First-principles data

Formula  System  Method  Remark  Result
(OH + H)/Ge(100)-(2×1) (one pair per dimer, all OH on one side of the row)  surface Ge atom (bonded to H and 2 Ge, and to F of the adsorbate; 1.6 Å below the adsorbate-free surface's top heavy atom) beside reacted F2 (split into 2 × F (on Ge)), 0.78 nm⁻² coverage  r2SCAN+rVV10  other products may be lower  Ge–H bond length 1.54 Å; d_min(Ge–Ge) 2.42 Å; longest Ge–Ge bond 2.43 Å; Ge(surface)-F(adsorbate) bond distance 1.78 Å
Cl:Si0.5Ge0.5(100)-(2×1) with both atoms of every dimer singly Cl-terminated  surface Ge atom (bonded to H and 3 Si; 2.0 Å below the adsorbate-free surface's top heavy atom) beside reacted SiH3(NiPr2) (split into C6H16ClNSi (with Cl from the slab, with no bond to the surface) and H (on Ge)), 0.82 nm⁻² coverage  r2SCAN+rVV10  one random arrangement of the alloy; other products may be lower  Ge–H bond length 1.53 Å; smallest bonded Ge–Si distance 2.40 Å; longest Ge–Si bond length 2.46 Å